Computed values

When the (100) facet of monoclinic barium orthotitanate is calculated with r2SCAN, the surface energy is 0.67 J/m². We ran r2SCAN+rVV10 on the neutral point defect V_Ag in LiTl5Ag4S10 (lithium thallium silver sulfide) (C2/m) and found that its change of the net moment by a vacancy is 0.00 μB. When the (001) facet of ordered Mg0.5Cd0.5Se0.375S0.625 (P-4m2) is calculated with r2SCAN, the surface energy is 0.51 J/m². When Ba5B18 (barium boride) (P4/mmm) is calculated with r2SCAN+rVV10, the net magnetic moment is 0.00 μB per atom. When CrRhO3 (chromium rhodium oxide) (Pna21) is calculated with HSE06, the volume is 9.7 Å³ per atom. When Li5AlTe4 (lithium aluminum telluride) (Pmmn) is calculated with optB86b-vdW, the formation energy is -0.89 eV per atom. When the (001) facet of YNi3Ge3 (yttrium nickel germanide) (P4/nmm) (ISPIN = 1) is calculated with r2SCAN, the surface energy is 0.75 J/m². We ran PBEsol on MgTi6Ru6Al2Bi2 (I-4m2) and found that its volume is 18.1 Å³ per atom.